According to DFT-LDA, the (001) surface of MgHgO2 in C2/c (10.7 Å film) (remark: doubtful: it includes the strain energy of another functional's geometry) has a surface energy of 0.5 J/m². According to rVV10, a nanosheet of Ge6SnSe8 in R-3 (layer count 1) has an electron affinity of 5.0 eV. At the DFT (PBEsol) level, the (10-11) surface of Ta2W3Mo2 in R-3m (11.4 Å film) shows a surface energy of 3.6 J/m². At the hybrid DFT (HSE06) level, the (110) surface of Sc5Co in C2/m (12.4 Å film) (remark: doubtful: it includes the strain energy of another functional's geometry) shows a surface energy of 1.5 J/m².